| Formula | Space group | System | Method | Remark | Result |
|---|---|---|---|---|---|
| gas-phase dissociation CrO2(OH)(OiPr)⁺ → CrO2(OiPr) + OH⁺ | - | - | ωB97M-V//ωB97X-D3(BJ) | not checked against measurements; the double hybrid and the other functionals disagree; the ion is at best metastable | dissociation energy at 0 K 6.31 eV |
| hydrogen transfer to the surface (SiH₃N(CH₃)₂* → SiH₂N(CH₃)₂* + H*) on Si-terminated C54-TiSi₂(111) with an initial I adatom density of 5.9 nm⁻² | - | 1.36 nm² cell | rev-vdW-DF2 | this method missed its lab check on clean surfaces' barriers; the layer has a lower arrangement that the search missed; the saddle has no imaginary mode on a rigid slab; the surface itself rearranges; it binds differently on the clean surface | difference in gas-referenced transition-state energy between the covered and clean surfaces (covered − clean) 1.25 eV |
| elementary step SiI₂OH* + * → SiI₂* + OH* on Si-terminated Mo₅Si₃(110) | - | - | RPBE//rev-vdW-DF2 | not checked against measurements | energy of reaction with all species adsorbed separately -0.14 eV |
| aluminium oxide | R-3c, rhombohedral | decohesion at a (01-12) layer of silicon atoms substituting for aluminum, corundum-type structure, 2.05 Si per nm² or 1 per 2 primitive cells of the plane, neutral cell, cut between atomic planes 1.35 Å apart, with O outermost on both sides | r2SCAN | - | largest magnetic moment on any atom after rigid separation by 2.2 Å 0.30 Bohr magnetons; maximum local magnetic moment at large rigid separation 0.29 Bohr magnetons |
| N2 adsorbed on Ru(0001) precovered with 0.6 cymene per nm² | - | 1.59 nm² cell, cymene: p-cymene | rev-vdW-DF2 | this method missed its lab check on clean surfaces | adsorption energy E_ads (negative = bound) -0.75 eV |
| elementary step Si₂H₆(ads) + I(ads) → SiH₃SiH₂(ads) + HI(ads) on Si-terminated NbSi₂(10-12) at a precoverage of 5.2 I nm⁻² | - | 1.53 nm² cell | harmonic transition-state theory on optB88-vdW//rev-vdW-DF2 | the same calculation in rev-vdW-DF2 missed its lab check on clean surfaces' barriers; the surface itself rearranges; an adsorbed state may be short-lived; the barrier may be too high, as the path starts above the reactants' lowest state; the layer rearranges into a higher form than its reference, and a lower one may exist | log10(kf/s⁻¹) at 200 °C, per site at unit coverages -24.1; log10(kf/s⁻¹) at 300 °C, per site at unit coverages -17.8; log10(kf/s⁻¹) at 400 °C, per site at unit coverages -13.4 |
| (001)-oriented silicon with a chemisorbed hydrogen adlayer (2×1 reconstruction) | - | reaction Si(SiH3)4(g) + H* → Si(SiH3)3* + SiH4(g) (exchange with a surface group; the two bonds swap partners) at a surface Si atom, 2.36 nm² cell | RPBE//r2SCAN+rVV10 | not checked against measurements | E(TS) − E(adsorbed reactants) 2.91 eV; transition state energy ETS referenced to the non-interacting reactants 3.36 eV; back-reaction barrier from the surface-bound products 2.70 eV; effective barrier with desorption included (largest climb from any state to a later one along the reaction path) 3.36 eV |
| GaN(10-10) with NH₂ and H coadsorbed one per site on all first-layer Ga and N atoms respectively | - | band of the antisymmetric C-H stretch of CH3 bonded to Si (6 modes per cell) at the reacting site after the step N-H* + SiMe3(NMe2) → N-SiMe3* + HNMe2, 1.0 nm² cell | r2SCAN+rVV10 | not checked against measurements; the product may have lower forms | IR intensity per cell from the dynamic dipole normal to the surface 22 km/mol |
| HfS2 | P-3m1 | 1T polytype, in tension along [0001], other stresses relaxed | r2SCAN+rVV10 | this method missed its lab check | theoretical tensile strength, taken at the first true-stress peak 1.49 GPa; σ_ideal/E 0.041 |
| Ag(111) slab, initially bare, with H surface coverage of 20.8 atoms per square nanometre | - | reaction H(g) → H(surface), 0.86 nm² cell | rev-vdW-DF2//r2SCAN+rVV10 | r2SCAN+rVV10 missed its lab check; a rebuilt layer, which a real surface needn't reach | mean differential reaction energy over the range from zero to this coverage -2.07 eV |
| reaction Mo(PhMe)2* → Mo(cyclo[C(CH2)CHCHCHCHCH])(PhMe)* + H* on Mo(110) precovered with 9.1 NH per nm² | - | 1.75 nm² cell | optB88-vdW//rev-vdW-DF2 | the same calculation in rev-vdW-DF2 missed its lab check on clean surfaces' barriers; the layer has a lower arrangement that the search missed; the barrier may be too high, as the path starts above the reactants' lowest state; the layer rearranges into a higher form than its reference, and a lower one may exist; any barrier to entering the layer is left out | apparent activation barrier, referenced to the gas-phase reactant 0.17 eV |
| moly disilicide | I4/mmm, tetragonal | osmium-for-silicon substitution (Os_{Si}) | r2SCAN | not checked against measurements; may not be converged with the cell's size | solution energy of Os relative to bulk Os and bulk Si 4.11 eV |
| zircon (ZrSiO₄) | - | oxygen monovacancy next to interstitial hydrogen (V_{O}–Hᵢ), charge -2, spin 1/2, about C1 symmetry, nucleus: O with 1 Si at 1.62 Å and 2 Zr at 2.19 to 2.21 Å, 3.71 Å from the atom with the most spin | DD-PBE0 on HSE06 geometries | - | isotropic hyperfine parameter a for ¹⁷O -6.59 MHz; ¹⁷O dipolar hyperfine coupling T (A∥ = a_iso + 2T) -2.19 MHz; ¹⁷O nuclear quadrupole coupling e²Qq/h -2.79 MHz; net spin within the atom's Voronoi cell 0.037 electrons |
| monoclinic zirconium oxide | P2₁/c, monoclinic | carbon-for-oxygen substitution next to a calcium-for-zirconium substitution (C_{O}–Ca_{Zr}), charge -1, spin 1/2, on the O site with 3 Zr at a mean 2.09 Å, about C1 symmetry, nucleus: Zr with 6 O at 2.05 to 2.31 Å and 1 C at 2.25 Å, 2.25 Å from the atom with the most spin | HSE06 | the sign means little, as η is near 1 | ⁹¹Zr quadrupole coupling constant CQ -27.8 MHz; asymmetry parameter of the electric-field-gradient (EFG) tensor 0.96 |
| amorphous ternary oxide containing indium and zinc in a mole ratio of 2 to 1 | - | O atom (bonded to 3 In and 1 Zn at 2.16 to 2.32 Å), defect-free, quenched sample 6 | r2SCAN with semicore states | such values missed their lab check; a learned potential made the glass | oxygen-17 quadrupolar coupling C_Q -2.86 MHz |
| single N adatom on the Au(111) surface | - | - | transition-state theory on PBEsol with r2SCAN+rVV10's prefactor | the same calculation in r2SCAN+rVV10 missed its lab check on barriers | hopping rate per path in the easiest direction at 25 °C 27 s⁻¹; hopping rate per path in the easiest direction at 100 °C 5700 s⁻¹; hopping rate per path in the easiest direction at 250 °C 2.5e+06 s⁻¹; hopping rate per path in the easiest direction at 400 °C 7.5e+07 s⁻¹ |
| In-site-doped InP (F-43m) with 6.1×10²⁰ Mn atoms per cm³ (3.12% of that sublattice) | - | periodic array of neutral dopants, at the undoped r2SCAN+rVV10 lattice, site symmetry -43m, no spin-orbit coupling | r2SCAN | the same calculation in HSE06 missed its lab check | energy upshift ΔE of the fundamental absorption edge 0.143 eV |
| RuAl(110) with 4.0 Cl per nm² on its terrace | - | etch step *RuCl + *Cl → RuCl2(g) (the Ru is an adatom, and takes Cl from the terrace), 1.00 nm² cell | r2SCAN+rVV10 | not checked against measurements; its electronic state is in doubt; r2SCAN+rVV10's magnetism here may be an artefact; the product is barely a minimum | ΔE to the adsorbed final state, prior to desorption 0.74 eV |
| a Ga vacancy near the interface of SiO2 on the polar faces of Al0.25Ga0.75N | - | 3.9 Å into the Al0.25Ga0.75N from interface 2, the N face, (000-1), of Al0.25Ga0.75N against SiO2, at a site bonded to 4 N | TASK | one site in one model; a metastable level in HSE06; the defect moves or rebonds away from this site; a broken-symmetry spin state; the same calculation in HSE06 missed its lab check | thermodynamic charge-state transition energy (+2/+1) from the valence band top of Al₀.₂₅Ga₀.₇₅N 0.96 eV |
| 4H-carborundum | P6₃mc, hexagonal | fluorine-for-carbon substitution next to a magnesium-for-silicon substitution (F_{C}–Mg_{Si}), 4H polytype, charge 0, spin 1/2, on the hexagonal site of C and the quasi-cubic site of Si, about C1 symmetry, nucleus: Si with 4 C at 1.88 to 1.89 Å, 2.92 Å from the atom with the most spin | PBEsol on HSE06 geometries | this charge is never the stable one; the isotropic part lacks core polarization | A_iso(²⁹Si) -33.0 MHz; axial component b of the ²⁹Si hyperfine tensor (A∥ = a + 2b) -2.13 MHz |
| reactant complex of the gas-phase abstraction Cu(P(CH3)3)Cp + H → Cu(P(CH2)(CH3)2)Cp + H2 | - | doublet | r2SCAN-D4//ωB97X-D3(BJ) | not checked against measurements | ΔH(298 K) relative to separated reactants -113.3 kJ mol⁻¹ |
| amorphous ternary oxide containing indium and zinc in a mole ratio of 5 to 1 | - | O atom (bonded to 3 In; 3.42 Å from the defect) at interstitial H (charge -1; as a hydroxyl; nearest metals In at 2.6 Å, In at 2.6 Å, In at 2.7 Å, Zn at 2.9 Å and In at 2.9 Å) | r2SCAN | not checked against measurements; a learned potential made the glass; it may ionize in a larger cell; metals trap two of the electrons, and in HSE06 such forms are almost never as stable as charge +1; includes a lasting rearrangement of the glass; without the cell's charged background, about 0.2 eV higher per unit of positive charge; with the core hole its sign may differ | O 1s binding energy shift without final-state effects, relative to the O average in the defect-free film 0.18 eV; O 1s binding energy shift in the initial-state approximation, relative to the same atom without the defect 0.05 eV |
| Ge-doped Zn₂SnO₄ (P₄₁₂₂) with 3.12% of the Zn sites substituted (7.7×10²⁰ cm⁻³) | - | periodic array of neutral dopants, site beside 6 O, at the undoped r2SCAN lattice, site symmetry 2, no spin-orbit coupling | r2SCAN | the same calculation in HSE06 missed its lab check; another form is close in energy, and other methods may prefer it | rigid-band blue shift of the absorption edge of the undoped host at the same electron density 1.375 eV; optical mass for the same number of electrons added to the frozen bands of the undoped host 0.471 mₑ; unscreened plasma energy of the undoped host in the rigid-band approximation at the same electron concentration 2.13 eV |
| S at the coincidence interface of Ru(0001) with N-terminated wurtzite AlN(000-1) | - | substituting on the most open Ru site, one solute atom per 0.76 nm², matched at 4:3 surface cells, rotated by 30°, AlN strained by 0.5% and 0.5% | r2SCAN | not checked against measurements; an idealized interface, with no sites tried inside the AlN | ΔE_seg (bulk Ru substitutional reference, negative = exothermic segregation) -2.38 eV |
| a-In–Ga–Zn–O with cation ratio In:Ga:Zn = 1:3:6 | - | Zn atom (bonded to 4 O; 3.69 Å from the defect) at an O vacancy with one H 2.9 Å away (charge -1; as H on metal; the missing O was bonded to 1 Ga and 3 Zn; the metals nearest to the vacant site are Zn at 1.7 Å, Ga at 1.7 Å, Zn at 1.7 Å, Zn at 2.6 Å and Zn at 2.9 Å) | HSE06 on r2SCAN geometries | such values missed their lab check; a learned potential made the glass; metals trap two of the electrons, and in HSE06 such forms are almost never as stable as charge +1 | electric quadrupole interaction constant C_Q(⁶⁷Zn) -21.3 MHz |
| a-InGaZnO₄ (cooling rate 3 K/ps) | - | Ga atom (bonded to 4 O; 3.69 Å from the defect) at an O vacancy with one H 2.2 Å away (charge -1; as H on metal; the missing O was bonded to 2 Ga and 1 Zn; the metals nearest to the vacant site are Ga at 1.6 Å, Ga at 1.6 Å, Zn at 2.1 Å, Ga at 3.2 Å and Zn at 3.4 Å) | r2SCAN | not checked against measurements; a learned potential made the glass; metals trap two of the electrons, and in HSE06 such forms are almost never as stable as charge +1; without the cell's charged background, about 0.2 eV higher per unit of positive charge; with the core hole its sign may differ | Ga 1s binding energy shift without final-state effects, relative to the Ga average in the defect-free film -0.09 eV; Ga 1s binding energy shift in the initial-state approximation, relative to the same atom without the defect -0.02 eV |
| amorphous ternary oxide containing gallium and zinc in a mole ratio of 5 to 1 | - | O vacancy with one H 2.9 Å away (charge 0; as H on metal; the missing O was bonded to 3 Ga; the metals nearest to the vacant site are Ga at 1.7 Å, Ga at 1.8 Å, Ga at 2.2 Å, Ga at 3.4 Å and Ga at 3.4 Å) | r2SCAN | not checked against measurements; a learned potential made the glass; this form is never the stable one in HSE06 | root-mean-square width of the entire electron spin resonance spectrum arising from indium, gallium and hydrogen hyperfine interactions 95.0 mT; RMS field spread σB of the whole In, Ga and H EPR hyperfine pattern about its center of gravity (largest single-nucleus contribution excluded) 10.9 mT; participation ratio (PR) of the spin density as a fraction of a roughly 170-atom cell 0.036 |
| amorphous In₂O₃ (a-In₂O₃) | - | In atom (bonded to 5 O; 2.98 Å from the defect) at interstitial H (charge -1; as a hydroxyl; nearest metals In at 2.6 Å, In at 2.7 Å, In at 2.8 Å, In at 2.8 Å and In at 2.9 Å) | LAK on r2SCAN geometries | such values missed their lab check, which had only other elements; a learned potential made the glass; metals trap two of the electrons, and in HSE06 such forms are almost never as stable as charge +1; includes a lasting rearrangement of the glass | ¹¹⁵In NMR quadrupolar coupling parameter C_Q -142 MHz |
| H-Ge(100) surface (2×1, 1 H on each dimer atom) | - | etch step (*Ge)2Ge(OH)2 + H2O(g) + H2O(g) → (*Ge)Ge(OH)3 + *GeH + H2O(g) (H2O breaking the Ge-Ge back bond, with a second H2O as the proton's relay; once the site has reacted with 1 H2O), 1.28 nm² cell | HSE06-D3(BJ)//r2SCAN+rVV10 with a ωB97M-V cluster correction | r2SCAN+rVV10 missed its lab check on barriers | E(TS) − E(adsorbed reactants) 2.48 eV; transition state energy ETS referenced to the free reactants 1.49 eV; energy barrier for the back reaction from the adsorbed product complex 1.62 eV |
| P21/c ZrO₂ with 6.25% of the cations replaced by Si and 6.25% by Ce | - | stress-free, one quasi-random Zr28Si2Ce2O64 cell | HSE06 on r2SCAN+rVV10 geometries | not checked against measurements; the monoclinic phase is strongly distorted | calculated band gap (counting any defect levels) 3.99 eV |
| β-Si3N4 | P63/m | Tc on Si's site, net spin 2 μB at charge -5 and 1 μB at charge -6 | DD-r2SCAN | an unsure charge correction; such barriers missed their lab check, and real ones can be far lower | classical activation energy for electron capture at charge -5, from the CC diagram 0.01 eV; non-radiative electron-capture barrier by Marcus theory, starting from charge state -5 0.00 eV |
| aluminium | Fm-3m, cubic | vacancy-mediated calcium diffusion, on Al's site, paired with a vacancy of Al | RPBE on r2SCAN geometries | not checked against measurements | 3D migration barrier 0.57 eV; peak energy of the highest impurity–vacancy exchange step, measured from the most strongly bound impurity–vacancy pair 0.15 eV; solute–vacancy binding energy (positive = attractive) 0.23 eV |